Computed values

magnesium copper arsenide (MgCuAs) [I4̄c2, No. 120], temperature: 600, bands: hse06, doping: 21 by Boltzmann transport at a constant relaxation time (r2SCAN's bands fitted to HSE06's, with spin-orbit coupling) => p-type Seebeck coefficient S (CRTA, p = 10²¹ cm⁻³, T = 600 K) 94 μV/K, hole transport effective mass at 600 K and a carrier density of 10²¹ cm⁻³ 0.51 mₑ, p-type Fermi surface complexity factor N_v*K* (10²¹ cm⁻³, 600 K) 5.9, peak thermoelectric power factor (PF) for holes at 600 K with a constant relaxation time of 10 fs 57.7 μW/(cm K²), doping-optimized p-type power factor along the most favorable axis at 600 K for a 10 fs scattering time 60.8 μW/(cm K²), thermoelectric power factor (PF) anisotropy ratio, best/worst axis, with hole doping optimised for the best axis (T = 600 K) 1.1